compound  system  functional  remark  result
free-standing (001) slab of polar orthorhombic (Pca21) Hf₀.₅Zr₀.₅O₂ with 6 cation layers  P ∥ c, Hf/Zr layer-ordered, 1×2 supercell, passivated by 2 OH⁻ on the +P face and 2 H⁺ on the −P face, 1 Mg_Hf + 1 V_O per 53 Å², dopants in the central layers  PBEsol on r²SCAN+rVV10 geometries  not checked against measurements; the doped film is only metastable; includes a rearrangement of a face  Mg doping energy relative to NaCl-structure MgO as reactant and monoclinic HfO₂ as product 0.827 eV per Mg
gaseous ZnH2  name: zinc dihydride  binary-encounter-Bethe (BEB) theory on Hartree-Fock orbitals with an ωB97M-V threshold  this method missed its lab check  peak electron-impact total ionization cross section (TICS) 3.86 Å²